r2SCAN run on orthorhombic MoS3 in No. 62, (001) biaxial strain, ε = -1.2% finished: computed band gap = 0.9 eV
PBEsol run on tetragonal Cu2LuO4 in No. 88, +1% [001] uniaxial strain finished: computed band gap = 0.0 eV
HISS run on tetragonal Pd5NiSi3 in No. 119 finished: computed band gap = 0.0 eV
HSE06+D3 run on hexagonal Mo2WSe6 in No. 187, (0001) biaxial strain, ε = -1.5% finished: computed band gap = 1.6 eV